{"compound": "Ta5W3", "space_group": "P4/mmm", "system": "under uniaxial strain of -2.4% in the [001] direction", "method": "r2SCAN meta-GGA", "cell parameter a [Å]": 3.278, "c lattice constant [Å]": 12.72, "volumetric mass density [g cm⁻³]": 17.70, "average nearest-neighbor distance [Å]": 2.780, "shortest Ta–X distance (X in the first shell) [Å]": 2.769, "longest Ta bond length in the first coordination shell [Å]": 3.278}
{"compound": "LuScMn4C4", "space_group": "F222", "system": "(001)-plane biaxial strain: +3.6%", "method": "r2SCAN meta-GGA", "cell parameter a [Å]": 6.426, "unit-cell parameter b [Å]": 8.383, "c lattice constant [Å]": 8.310, "volumetric mass density [g cm⁻³]": 7.237, "average nearest-neighbor distance [Å]": 2.017, "shortest C–X distance (X in the first shell) [Å]": 1.892}
{"compound": "HfSnPtS6", "space_group": "P3m1", "method": "r2SCAN+D3(BJ)", "cell parameter a [Å]": 3.603, "c lattice constant [Å]": 17.01, "volumetric mass density [g cm⁻³]": 5.944, "average nearest-neighbor distance [Å]": 2.495}
{"compound": "hcp argon", "method": "HSE06+D3", "cell parameter a [Å]": 3.929, "volumetric mass density [g cm⁻³]": 1.546, "average nearest-neighbor distance [Å]": 3.929, "measured": "a = 3.76, c = 6.141 Å (hcp, below -189.40 C); Ar (fcc, Fm-3m): density = 1.78 g/cm³"}